DFT results

Q: What does LDA give for Y2TiIn2 (Immm) (remark: doubtful: it includes the strain energy of another functional's geometry)?
A: The ΔEf is -0.26 eV/atom.